Calculated properties

At the r²SCAN level, Os solute in tantalum nitride Ta₂N (P3̄1m, no. 162) (element-rich limits at μ_i = μ_i(pure element) or where a vacancy formation energy reaches zero, other compounds neglected) (remark: this method missed its lab check) shows an equilibrium activation energy of diffusion by Ta vacancies, from its most stable site (Ta-rich) of 5.32 eV and an equilibrium activation energy of diffusion by Ta vacancies, from its most stable site (N-rich) of 3.78 eV.
At the optB86b-vdW on r2SCAN geometries level, Sc solute in tantalum silicide TaSi₂ (P6₂22, no. 180) (element-rich limits at μ_i = μ_i(pure element) or where a vacancy formation energy reaches zero, other compounds neglected) (remark: the same calculation in r2SCAN missed its lab check; this route is in doubt) shows an equilibrium activation energy of diffusion by Ta vacancies, from its most stable site (Ta-rich) of 8.52 eV and an equilibrium activation energy of diffusion by Ta vacancies, from its most stable site (Si-rich) of 7.16 eV.